First-principles data

| formula | space group | case | theory | remark | E_vac − E_CBM [eV] |
|---|---|---|---|---|---|
| AlB₂N₂P(100) slab | I-4m2, #119 | 5.9-Å-thick slab | r2SCAN | doubtful: the cells may differ in a second way, such as a distortion that only some of them made, so their differences needn't come from the stated change | 3.75 |
| cobalt pyrovanadate(110) slab | C2/m, #12 | 9.8-Å-thick slab | r2SCAN+rVV10 | - | 5.18 |